Y3SBr7 (P3m1) was studied in r2SCAN+rVV10, where its first-neighbor distance r(Y–S) equals 2.62 angstrom and its first-neighbor distance r(Y–Br) equals 2.80 angstrom.

Within r²SCAN, ScMg2Pd2Zn (Pmc2_1) is found to have a first-neighbor distance r(Pd–Zn) of 2.57 angstrom, a first-neighbor distance r(Mg–Pd) of 2.65 angstrom and a first-neighbor distance r(Sc–Pd) of 2.78 angstrom.